DFT results

CsS₈Y₅ (C2/m, #12), -1.2% isotropic strain within the (001) plane; DFT (PBEsol); mean atomic volume: 26.0 A^3/atom
Sb₃ScSe₄Te₂, two-dimensional crystal, uniaxially strained in-plane by +3%, normal to a shortest lattice vector; DFT (LDA); directionally averaged hole effective mass (harmonic mean): 0.575 mₑ